rev-vdW-DF2//r2SCAN+rVV10 run on bare (0001) face of ruthenium, reaction [C6H15O3Si]* + Ru(PhEt)(Et-chd) → [C6H15O3Si]Ru(PhEt)* + Et-chd (Ru(PhEt)(Et-chd) = (1-ethyl-1,4-cyclohexadiene)(ethylbenzene)ruthenium) at a full inhibitor layer of trimethoxy(propyl)silane (bound by Si(nPr)(OMe)3 → SiC6H15O3* + ½ H2; 1.9 per nm²), 1.57 nm² cell (remark: not checked against measurements; a spectator ligand has slipped on or left its metal) finished: reaction energy from the separated reactants to the separated products = 2.15 eV
optB88-vdW//r2SCAN+rVV10 run on Si(100)-(2×1), with one H on each dimer atom, carrying the product of Si-H* + RuCpEt(CO)2 → Si-RuEt(CO)2* + CpH, reaction RuEt(CO)2* + H2 → RuH(CO)2* + C2H6 (with further changes of bonds), 1.18 nm² cell (remark: not checked against measurements; other bonds change too) finished: ΔE_rxn (separated reactants → adsorbed products) = -0.82 eV, reaction energy from the separated reactants to the separated products = -0.58 eV, product desorption energy = 0.24 eV
rev-vdW-DF2//r2SCAN+rVV10 run on Mo(110) surface, no adsorbates or surface termination groups, reaction RuO4 → RuO3* + O* (dissociative adsorption), 1.12 nm² cell (remark: not checked against measurements; other bonds change too) finished: reaction energy from separated reactants to product = -9.25 eV
optB88-vdW//rev-vdW-DF2 run on decomposition of adsorbed MoO2I2 to adsorbed MoOI2 and adsorbed O on the silicon-terminated (10-11) face of hexagonal MoSi2 (remark: this method puts whole depositions too far uphill) finished: energy of reaction with all species adsorbed separately = -0.63 eV
r2SCAN+rVV10//rev-vdW-DF2 run on BF2* dissociation to BF* + F* at the (111) surface of rhodium (remark: not checked against measurements; the slab's lower magnetic state isn't used) finished: energy of reaction with all species adsorbed separately = 0.32 eV
RPBE//r2SCAN+rVV10 run on SiO2(101) (α-cristobalite) with a surface hydroxyl density of 4.9 nm⁻² in the form of single silanols, etch step (*CH2)2(*O)SiF + H(g) → (*CH2)(*O)SiF• + *CH3 (H• breaking the Si-C back bond, from the C side; CH2 in place of two of the site's O neighbours), 1.63 nm² cell (remark: not checked against measurements; the product probably lies well above its usual form) finished: reaction energy relative to the separated reactants = 0.01 eV
r2SCAN+rVV10//rev-vdW-DF2 run on F atom transfer from adsorbed SiF2CH3 to the Si-terminated (112) surface of tetragonal WSi2, leaving SiFCH3* (remark: not checked against measurements) finished: energy of reaction with all species adsorbed separately = -0.28 eV
r2SCAN+rVV10//rev-vdW-DF2 run on reaction Mo((CH3)3CN)2(N(CH3)2)2* → Mo((CH3)3CN)2(CH3NCH2)(N(CH3)2)* + H* on Mo/N-terminated β-Mo2N(001) (remark: this method puts whole depositions too far uphill; the program warned about an electronic state) finished: energy of reaction with all species adsorbed separately = -0.10 eV
RPBE//rev-vdW-DF2 run on reaction ring-C6* → chain-C6* on Ni-terminated δ-Ni2Si(100) (axes b < a < c), chain-C6: a chain of bare carbon atoms, ring-C6: a ring of bare carbon atoms (remark: not checked against measurements) finished: energy of reaction with all species adsorbed separately = -1.88 eV
r2SCAN+rVV10 run on unpassivated clean InAs(110) surface, reaction Sb (adatom) + As (top layer) → Sb (top layer) + As (adatom) (an adatom's exchange into the top layer), 1.57 nm² cell (remark: not checked against measurements) finished: Δ_rE = 0.39 eV
optB88-vdW//r2SCAN+rVV10 run on amorphous Si3N4 with 4.3 NH2 and 4.3 NH per nm², reaction N-H* + Mo(NMe2)4 → N-Mo(NMe2)3* + HNMe2 (Mo(NMe2)4 = tetrakis(dimethylamido)molybdenum), 1.16 nm² cell (remark: not checked against measurements; its edge-sharing tetrahedra may be unusually reactive; one patch of a glass that a learned potential made; the slab has a lower form) finished: reaction energy from the separated reactants to the separated products = -0.54 eV
rev-vdW-DF2 run on N2H4* → 2 NH2* on N/Ti-terminated TiN(100) (remark: not checked against measurements) finished: energy of reaction with all species adsorbed separately = -1.46 eV
r2SCAN+rVV10 run on a-HfO2 (6.7 OH/nm²), reaction O-H* + Ru(tmm)(CO)3 → O-Ru(CO)3(tmm·H)* (Ru(tmm)(CO)3 = tricarbonyl(trimethylenemethane)ruthenium) at a full inhibitor layer of butylphosphonic acid (bound by BuPO3H2 + OH* → PC4H10O3* + H2O; 3.3 per nm²), less one molecule per cell,, 1.19 nm² cell (remark: not checked against measurements; a product has no bond to the surface, and might desorb; one patch of a glass that a learned potential made) finished: ΔE_rxn (separated reactants → adsorbed products) = -0.48 eV
RPBE//rev-vdW-DF2 run on dissociation step *CHNC(CH3)NC → *CH3CNCH + *CN on the (111) facet of Ir (remark: not checked against measurements) finished: energy of reaction with all species adsorbed separately = 1.17 eV
optB88-vdW//rev-vdW-DF2 run on elementary step Co(CO)3(NO)* → Co(CO)3* + NO* on CoAl(110) with mixed Al/Co termination (remark: this method puts whole depositions too far uphill) finished: energy of reaction with all species adsorbed separately = -0.71 eV
r2SCAN+rVV10//rev-vdW-DF2 run on reaction TiI4* + Al* → TiI3* + AlI* on Al-terminated γ-TiAl(110) (remark: this method puts whole depositions too far uphill; the energy of spin polarization is rev-vdW-DF2's; an adsorbed state has a lower form, perhaps behind a barrier; the slab's lower magnetic state isn't used) finished: energy of reaction with all species adsorbed separately = -2.50 eV
r2SCAN+rVV10 run on bare (111) face of copper, reaction C2H5S* + H2 → EtSH + H* at a full inhibitor layer of ethanethiol (bound by EtSH → C2H5S* + ½ H2; 6.1 per nm²), 1.48 nm² cell (remark: this method missed its lab check on layers' densities and losses) finished: ΔE_rxn (separated reactants → adsorbed products) = 0.48 eV, reaction energy from the separated reactants to the separated products = 1.19 eV, product desorption energy = 0.71 eV
optB88-vdW//rev-vdW-DF2 run on the reaction AlI3* + ScI3* → AlI4* + ScI2* on Al/Sc-terminated Al3Sc(111) (remark: this method puts whole depositions too far uphill) finished: energy of reaction with all species adsorbed separately = 1.63 eV
rev-vdW-DF2//r2SCAN+rVV10 run on bare (110) face of tungsten, reaction HfCl4 → HfCl3* + Cl* at a full inhibitor layer of ethanethiol (bound by EtSH → C2H5S* + ½ H2; 6.1 per nm²), less one molecule per cell,, 1.48 nm² cell (remark: not checked against measurements) finished: ΔE_rxn (separated reactants → adsorbed products) = -1.20 eV
optB88-vdW//rev-vdW-DF2 run on the reaction Ta(NH2)* → Ta(NH)* + H* on N-terminated ε-TaN(10-11) (remark: this method puts whole depositions too far uphill) finished: energy of reaction with all species adsorbed separately = -1.05 eV
RPBE//rev-vdW-DF2 run on the reaction Ni(iPr-dad)* + O* → Ni(CH3CH(CH3)NCHCHNC(CH3)CH3)* + OH* on Ni(111), iPr-dad: 1,4-diisopropyl-1,4-diazabutadiene (remark: this method puts whole depositions too far uphill) finished: energy of reaction with all species adsorbed separately = 0.26 eV
HSE06-D3(BJ)//r2SCAN+rVV10 run on hydroxylated wurtzite ZnO(0001), with 5.6 bridging OH per nm², reaction O-H* + SiMe3(NMe2) → O-SiMe3* + HNMe2 (first ligand exchange), 1.08 nm² cell (remark: not checked against measurements; the polar slab has an unscreened field) finished: reaction energy from separated reactants to separated products = -1.12 eV, E(adsorbed products) − E(separated reactants), before desorption = -1.59 eV, E_des of the gaseous product = 0.47 eV
r2SCAN+rVV10//rev-vdW-DF2 run on reaction Ti(N(CH3)2)2* → Ti(CH3NCH2)(N(CH3)2)* + H* on Al-terminated Al3Ti(110) (remark: this method puts whole depositions too far uphill; may include the slab's own magnetism; the program warned about an electronic state) finished: energy of reaction with all species adsorbed separately = 0.20 eV
r2SCAN+rVV10 run on otherwise uncovered Si0.5Ge0.5(001)-2×1, commensurate with the silicon lattice at −2.0% strain, reaction BH* → B* + H* (decomposition of an adsorbed fragment; the group's H moves to a surface Si atom that is two bonds from its site) bridging the two atoms of one dimer (Si and Si), 2.36 nm² cell (remark: not checked against measurements; one random arrangement of the alloy) finished: Δ_rE = 0.59 eV, reaction energy to the product, at the best site found = 0.45 eV